DFT results

Task: estimate the ωB97M-V/SMD//B3LYP-D4 result for the aqueous cleavage of the Si-N bond of Si(SiH3)2(NH2)-NHSiH3 (a cluster model of silicon-rich nitride) by water (3 further explicit waters, in pure water, associative path) (remark: this method missed its lab check).
Answer: G<sub>rel</sub> of the product complex (25 °C, reference: infinitely separated reactants) -26.8 kJ/mol

Q: What does ωB97M-V/SMD//B3LYP-D4 give for the aqueous cleavage of the Si-O bond of SiF3-OSi(OH)F2 (a cluster model of SiO2) by water (helped by H3PO4) (3 further explicit waters, etchant at 1 mol/L, associative path) (remark: this method missed its lab check)?
A: The G<sub>rel</sub> of the product complex (25 °C, reference: infinitely separated reactants) is 16.3 kJ/mol.

Q: What does PBE0-D3(BJ)/SMD//B3LYP-D4 give for the H<sub>3</sub>PO<sub>4</sub>-promoted aqueous-phase hydrolysis of the Si-O linkage in the SiF<sub>3</sub>-OSiH<sub>3</sub> cluster representing SiO<sub>2</sub> (3 further explicit waters, etchant at 1 mol/L, associative path) (remark: this method missed its lab check)?
A: The G<sub>rel</sub> of the product complex (25 °C, reference: infinitely separated reactants) is 22.1 kJ/mol.

Q: What does r2SCAN-D4/SMD//B3LYP-D4 give for the wet-etch step in which H<sub>3</sub>PO<sub>4</sub> in water breaks the Mo-O bond of the MoO<sub>3</sub> cluster model MoO<sub>2</sub>(OH)-OMoO<sub>2</sub>OH (no further explicit waters, etchant at 1 mol/L, a path on which the metal first binds the new group) (remark: this method missed its lab check; includes the metal's uptake of water; the metal may hold too few waters; forms with a further bridge, which can be much lower, were left out)?
A: The G<sub>rel</sub> of the product complex (25 °C, reference: infinitely separated reactants) is 6.3 kJ/mol.

Q: What does ωB97M-V/C-PCM//B3LYP-D4 give for the wet-etch step in which HF in water breaks the Zr-O bond of the ZrO<sub>2</sub> cluster model Zr(OH)<sub>3</sub>-OZr(OH)<sub>3</sub> (2 further explicit waters, etchant at 1 mol/L, a path on which the metal first binds the new group) (remark: this method missed its lab check; includes the metal's uptake of water; the metal may hold too few waters; forms with a further bridge, which can be much lower, were left out)?
A: The G<sub>rel</sub> of the product complex (25 °C, reference: infinitely separated reactants) is -76.6 kJ/mol.

Task: estimate the ωB97M-V/C-PCM//B3LYP-D4 result for the wet-chemical oxidation of silicon by an aqueous HF/H<sub>2</sub>O<sub>2</sub> mixture as modeled at the Si-Si bond of the Si(SiH<sub>3</sub>)<sub>3</sub>-SiH<sub>3</sub> cluster (3 further explicit waters, etchant at 1 mol/L, its parts already together, multistep oxidation) (remark: this method missed its lab check).
Answer: G<sub>rel</sub> of the product complex (25 °C, reference: infinitely separated reactants) -439.7 kJ/mol

Q: What does ωB97M-V/C-PCM//B3LYP-D4 give for the attack of aqueous F⁻, accompanied by NH<sub>4</sub>⁺, that breaks the Si–Si bond of the Si cluster model SiF<sub>3</sub>-SiH<sub>3</sub> (3 further explicit waters, etchant at 1 mol/L, its parts already together, associative path) (remark: this method missed its lab check)?
A: The G<sub>rel</sub> of the product complex (25 °C, reference: infinitely separated reactants) is -134.0 kJ/mol.

Task: estimate the ωB97M-V/C-PCM//B3LYP-D4 result for SiF<sub>3</sub>-PH<sub>2</sub> + H2O, Si-P bond cleavage in aqueous solution (cluster model of phosphorus-doped silicon) (3 further explicit waters, in pure water, associative path) (remark: this method missed its lab check).
Answer: G<sub>rel</sub> of the product complex (25 °C, reference: infinitely separated reactants) -46.0 kJ/mol

Task: estimate the r2SCAN-D4/SMD//B3LYP-D4 result for the aqueous cleavage of the Si-O bond of Si(OH)3-OSi(OSiH3)3 (a cluster model of SiO2) by H3PO4 (3 further explicit waters, etchant at 1 mol/L, associative path) (remark: this method missed its lab check).
Answer: G<sub>rel</sub> of the product complex (25 °C, reference: infinitely separated reactants) 26.6 kJ/mol

Q: What does ωB97M-V/C-PCM//B3LYP-D4 give for the rupture of the Si–N bond of Si(NH<sub>2</sub>)(OH)<sub>2</sub>-NHSiH<sub>3</sub> (a molecular model of silicon nitride) by the OH⁻ anion together with the N(CH<sub>3</sub>)<sub>4</sub>⁺ cation in water (3 further explicit waters, etchant at 1 mol/L, its parts already together, associative path) (remark: this method missed its lab check)?
A: The G<sub>rel</sub> of the product complex (25 °C, reference: infinitely separated reactants) is -38.1 kJ/mol.

Q: What does r2SCAN-D4/SMD//B3LYP-D4 give for the NH<sub>3</sub>-assisted aqueous hydrolysis of the Si-Si bond of Si(OH)<sub>2</sub>-Si on a cage edge, in a ten-atom silicon cluster model capped with H mimicking a (100) face (3 further explicit waters, etchant at 1 mol/L, associative path) (remark: this method missed its lab check)?
A: The G<sub>rel</sub> of the product complex (25 °C, reference: infinitely separated reactants) is -77.9 kJ/mol.

Q: What does PBE0-D3(BJ)/SMD//B3LYP-D4 give for the Si-N cleavage reaction in silicon nitride wet etching by aqueous H<sub>2</sub>PO<sub>4</sub>⁻ (model cluster Si(OH)F<sub>2</sub>-NHSiH<sub>3</sub>) (3 further explicit waters, etchant at 1 mol/L, associative path) (remark: this method missed its lab check)?
A: The G<sub>rel</sub> of the product complex (25 °C, reference: infinitely separated reactants) is -23.2 kJ/mol.